Simulation summary

individual iridium atom adsorbed on W(110) bearing a (2×1) adlayer of oxygen in threefold-coordinated hollows at half-monolayer coverage | r²SCAN+rVV10 | distance to the closest W atom at the transition state for the easiest surface hop: 2.38 Å | adatom height at the transition state of the easiest hop, relative to the clean surface's outermost atom: 0.76 Å | Bader charge at the saddle point of the lowest-barrier hop: -0.65 e | magnitude of the Hirshfeld atomic spin population N↑ − N↓ of the adatom at the easiest hop's saddle point: 0.00 μ_B